DFT results

Within PBE0-D3(BJ) on r2SCAN+rVV10 geometries, the reaction Si-N + H2S → Si-SH + H-N of one molecule with one Si-N bond in a-SiOCN (11 at.% H, Si40O40N18C10H14 supercell) (for a single 1.75 Å bond selected for a low-lying final state, target Si attached to 2 O and 2 N, leaving N 3-fold coordinated by Si at 125° and 126° to the bond) (remark: the same calculation in r2SCAN+rVV10 missed its lab check on reaction energies; the glass is a bond-switching model) is found to have a reaction energy (from the free gas and the empty glass, negative if favourable) of -0.81 eV. the reaction SiH3N(C(CH3)(NCH(CH3)2))(CH(CH3)2)* → iPr-amd* + SiH3* on Ni/Si-terminated NiSi(010) (axes b < a < c) (iPr-amd: N,N'-diisopropylacetamidinate) was studied in optB88-vdW//rev-vdW-DF2 (remark: not checked against measurements; a lower, chelated state may have been missed; a pose with a barely broken bond is lower), where its reaction energy (each species adsorbed separately) equals -0.67 eV. Within r2SCAN on r2SCAN+rVV10 geometries, the reaction P-O + HBr → P-Br + H-O of one molecule with one P-O bond in amorphous phosphosilicate with a 1:8 phosphorus-to-silicon atom ratio (represented by Si32P4O74) (attack on P in one PO4 unit, breaking a representative 1.54 Å bond to the O that bridges 1 P and 1 Si at 157°) (remark: the same calculation in r2SCAN+rVV10 missed its lab check on reaction energies; the glass is a bond-switching model) is found to have a reaction energy (from the free gas and the empty glass, negative if favourable) of 1.42 eV. the reaction CH3OH* → CH2OH* + H* on Rh(100) was studied in RPBE//rev-vdW-DF2 (remark: not checked against measurements), where its reaction energy (each species adsorbed separately) equals 0.04 eV. Within r2SCAN+rVV10//rev-vdW-DF2, dissociation of adsorbed CH3CNC(CH)CH2 into adsorbed CH2C(CH)N and CH3C on the (101) surface of θ-CuAl2, Al/Cu-terminated (remark: not checked against measurements) is found to have a reaction energy (each species adsorbed separately) of -0.64 eV. the bond-breaking step CHCHCC* → C2H2* + C2* on C54-TiSi2(131) (a < b < c) terminated in Si/Ti was studied in optB88-vdW//rev-vdW-DF2 (remark: not checked against measurements), where its reaction energy (each species adsorbed separately) equals 0.08 eV. Within RPBE//rev-vdW-DF2, the CH2C(CH)O* → CH2C(C)O* + H* step on the (001) face of Al/Cu-terminated η2-CuAl, indexed with b < c < a (remark: not checked against measurements) is found to have a reaction energy (each species adsorbed separately) of 0.56 eV. The reaction Br* + H* → HBr(g) (recombinative desorption) at facing atoms of two dimer rows (Ge-Br and Ge-H) on otherwise uncovered germanium (001) surface with 2×1 periodicity (periodic surface cell, 2.56 nm²) was studied in HSE06-D3(BJ)//r2SCAN+rVV10 (remark: not checked against measurements), where its reaction energy (to the separated products) equals 1.79 eV. Within rev-vdW-DF2//r2SCAN+rVV10, the reaction PH2C(CH3)3(g) → PHC(CH3)3* + H* (dissociative adsorption; PHC(CH3)3 goes to the Si rest atom and H to the Si adatom) at an adatom and the nearest rest atom (bare Si and bare Si) on clean (111) surface of silicon in its 2×2 adatom reconstruction (periodic surface cell, 1.54 nm²) (remark: not checked against measurements) is found to have a reaction energy (from the separated reactants to the product) of -1.89 eV. Within HSE06-D3(BJ)//r2SCAN+rVV10 with a ωB97M-V cluster correction, the reaction Ga(CH3)2* + H* → GaCH3* + CH4(g) (elimination from an adsorbed fragment; the group's CH3 leaves with the other site's H) at neighbouring atoms of two dimers in one row (Ge-Ga(CH3)2 and Ge-H) on otherwise hydrogen-terminated Si(001)-2×1 surface (slab area 2.36 nm² per cell) (remark: not checked against measurements) is found to have a reaction energy (to the separated products) of 0.33 eV, a reaction energy (to the adsorbed products, before desorption) of 0.17 eV and a desorption energy of the gaseous product of 0.16 eV. The reaction Si-Si + HBr → Si-Br + H-Si of one molecule with one Si-Si bond in hydrogenated amorphous silicon, with 10% H (modelled as H12Si108) (at one 2.33 Å bond picked for a low transition state, with the attacked Si bonded to 4 Si, and the leaving Si to 4 Si at angles of 89°, 111° and 134° to the bond) was studied in rev-vdW-DF2 on r2SCAN+rVV10 geometries (remark: the same calculation in r2SCAN+rVV10 missed its lab check on reaction energies; a learned potential made the glass; other bonds change too; some cells of the glass have a lower form; the attacked bond doesn't fully break), where its reaction energy (from the free gas and the empty glass, negative if favourable) equals -0.49 eV. Within RPBE//rev-vdW-DF2, the reaction Al(acac)Cl* → Al(acac)* + Cl* on Al-terminated Ni2Al3(10-11) (acac: acetylacetonate) (remark: this method puts whole depositions too far uphill) is found to have a reaction energy (each species adsorbed separately) of 0.35 eV.